{"compound": "TiN(111) bearing a full monolayer of O on the next N sites, one third of them capped with H, vs. amorphous SiO2 at 4.1 OH/nm²", "system": "initial uptake of tricarbonyl(trimethylenemethane)ruthenium after the inhibitor acetic acid (100 Pa; a layer with a one-molecule gap in each cell wherever it stays), at 10 Pa precursor", "method": "transition-state theory on optB88-vdW//r2SCAN+rVV10 (no better than guessing on published processes)", "remark": "r2SCAN+rVV10 missed its lab check on sticking probabilities; first steps on ideal surfaces, not a film's selectivity; one patch of a glass that a learned potential made; the reference surface relaxed to a lower form; the slab has a lower form; this approach missed its lab check on selectivity; uptake on oxidised TiN is rough", "log10 of the uptake rate on oxidised TiN over that on SiO2 (150 °C)": -0.9}
{"compound": "B/P co-doped amorphous silica (3 B and 2 P per 14 Si, Si28B6P4O75 supercell)", "system": "reaction P-O + HF → P-F + H-O of one molecule with one P-O bond, at one 1.56 Å bond picked for a low transition state, with the attacked P bonded to 4 O, and the leaving O to 1 P and 1 Si at an angle of 147° to the bond, with the molecule beside it, before it reacts", "method": "r2SCAN+rVV10", "remark": "the glass is a bond-switching model", "distance from the attacked P to the leaving O [Å]": 1.55, "distance from the attacked P to the molecule's F [Å]": 2.95, "distance from the molecule's F to the transferred H [Å]": 0.99, "distance from the leaving O to the transferred H [Å]": 2.85}
{"compound": "dissociative electron capture by gaseous GeH2F to give GeH2⁻ and atomic fluorine", "method": "CCSD(T)//ωB97X-D3(BJ)", "remark": "not checked against measurements", "thermochemical threshold energy at 0 K [eV]": 3.13}
{"compound": "amorphous In-Ga oxide (In:Ga = 1:1)", "system": "In atom (neighbours O at 2.04, 2.07, 2.11, 2.15 and 2.31 Å; nearest metal Ga at 3.03 Å; 5.08 Å from the defect) at an O vacancy (charge +1; the missing O was bonded to 2 In and 1 Ga; nearest metals In at 2.0 Å, In at 3.0 Å, Ga at 3.1 Å, Ga at 3.2 Å and Ga at 3.3 Å)", "method": "LAK on r2SCAN geometries", "remark": "not checked against measurements; a learned potential made the glass; the isotropic part lacks core polarization; this form is never the stable one in HSE06", "isotropic ¹¹⁵In hyperfine coupling [MHz]": 110, "principal ¹¹⁵In hyperfine value (smallest in size) [MHz]": 107, "principal ¹¹⁵In hyperfine value (middle in size) [MHz]": 108, "principal ¹¹⁵In hyperfine value (largest in size) [MHz]": 117}
{"compound": "gaseous WBr3", "system": "name: tungsten tribromide", "method": "ωB97X-D3(BJ)", "zero-point energy [eV]": 0.065}
{"compound": "SiH4 on a GaAs(110) slab terminated by one OH per top Ga atom and one H per top As atom", "system": "adsorbed without dissociation, 0.74/nm²", "method": "rev-vdW-DF2//r2SCAN+rVV10", "remark": "not checked against measurements; the surface is metastable, as it has a lower form", "adsorption energy (negative if bound) [eV]": -0.21}
{"compound": "Al(CH3)3Cl* + TaCl4* -> Al(CH3)2Cl* + Ta(CH3)Cl4* on Al-terminated Al3Ta (110)", "method": "harmonic transition-state theory on RPBE//rev-vdW-DF2", "remark": "the program warned about an electronic state", "log10 of the forward rate constant in s⁻¹ (200 °C, per site at unit coverages)": -3.6, "log10 of the forward rate constant in s⁻¹ (300 °C, per site at unit coverages)": -0.9, "log10 of the forward rate constant in s⁻¹ (400 °C, per site at unit coverages)": 1.0}
{"compound": "C2H6 adsorbed on H-terminated Ge(100)-(2×1) with one H per dimer atom", "system": "adsorbed without dissociation, 0.78/nm²", "method": "r2SCAN+rVV10", "deformation energy of the surface [eV]": 0.00, "deformation energy of the adsorbate [eV]": 0.00, "interaction energy of the deformed adsorbate and surface [eV]": -0.19, "nonlocal dispersion term of the adsorption energy [eV]": -0.15}
{"compound": "a free-standing (0001) film of 2 cation layers cut from wurtzite (P63mc) AlN", "system": "bare, faces named by its polarization as cut", "method": "r2SCAN+rVV10", "remark": "not checked against measurements; the film left that phase as it relaxed, and what it became depends on the search", "mean cation Bader charge in cation layer 1 (counted from the polarization's positive face) [e]": 2.41, "mean cation Bader charge in cation layer 2 (counted from the polarization's positive face) [e]": 2.41}
{"compound": "CsCl-type NiAl(110) / about 10 Å of melt-quenched Ta2N / CsCl-type NiAl(110) junction", "system": "lowest-energy of 3 small samples, layers listed bottom to top, close-packed rows parallel", "method": "DFT (r2SCAN)", "remark": "this method missed its lab check; a learned potential made the glass; the film is partly ordered", "rigid work of separation (at the weakest rigid cut) [J/m²]": 3.29, "relaxed work of separation (at the weakest rigid cut) [J/m²]": 2.47, "rigid work of separation (between the lower NiAl and the Ta2N) [J/m²]": 3.95, "rigid work of separation (between the Ta2N and the upper NiAl) [J/m²]": 3.29}
{"compound": "perovskite LaAlO3", "system": "(110) film at -2% biaxial strain, space group Imma", "method": "r2SCAN+rVV10", "remark": "not checked against measurements", "effective coordination number of Al": 6, "largest displacement of Al from its ideal site [Å]": 0.00, "largest displacement of O from its ideal site [Å]": 0.19}
{"compound": "the Rh2Si-terminated MnP-type RhSi(101) / 7 atomic planes of Ta-terminated rock-salt TaN(111) / Rh2Si-terminated MnP-type RhSi(101) junction", "system": "listed from the bottom up, matched at 4:12:4 surface cells, strained by up to 3.1%, each crystal's close-packed rows turned from the last one's by 11° then 11°, the two leads aligned", "method": "DFT (r2SCAN)", "remark": "an idealized interface; a layer is distorted or partly rebuilt", "net Bader charge per area of the lower RhSi [e/nm²]": -6.0, "net Bader charge per area of the TaN [e/nm²]": 12.0, "net Bader charge per area of the upper RhSi [e/nm²]": -6.0}